Ga5Co4Fe [P4/mmm, no. 123] / r²SCAN / formation energy per atom: -0.15 eV atom⁻¹